First-principles data

the reaction Mo((CH3)3CN)2(N(CH3)2)2(g) + 2 SiH4(g) → MoSi2(s) + (CH3)3CNH2(g) + CH3C(CH2)CH3(g) + 2 CH3NCH2(g) + 3 H2(g) + NH3(g) was studied in ωB97M-V with measured sublimation enthalpies and rev-vdW-DF2's formation energy of the solid (remark: this method missed its lab check), where its reaction enthalpy at 298 K equals -1.86 eV. the reaction Mo((CH3)3CN)2(N(CH3)2)2(g) + 14 N2H4(g) → Mo(s) + HN(CH3)2(g) + CH3NCH2(g) + 8 HCN(g) + 22 NH3(g) was studied in ωB97M(2) with measured sublimation enthalpies (remark: the same calculation in ωB97M-V missed its lab check), where its reaction enthalpy at 298 K equals -11.37 eV.